crystal & space group & system & functional & remark & E_ads per Cl atom (vs. ½ Cl2, negative = exothermic, ZPE excluded) [eV] \\
\hline
Os & P63/mmc & free-standing 1.08 nm thick (0001) film, 5 atomic layers, with 7.7 Cl atoms/nm² adsorbed in an ordered layer on the top face & PBEsol on rescaled r2SCAN geometries & not checked against measurements; the adsorbed atoms are so close that they probably repel and overlap & -1.69 \\